bare Ru(0001), surface Ru atom (bonded to 9 Ru, and to S of the adsorbate; 0.1 Å above the adsorbate-free surface's top heavy atom) beside intact adsorbed SO2, coverage 0.99 per nm² by r2SCAN ΔSCF on r2SCAN+rVV10 geometries => E_B(Ru 3d5/2) (E_F = 0, calibrated to one experimental line) 279.58 eV, ΔBE(Ru 3d5/2) vs. the substrate peak -0.41 eV, Ru 3d5/2 initial-state shift vs. the substrate line -0.43 eV, final-state contribution to the Ru 3d5/2 core-level shift relative to the substrate peak 0.02 eV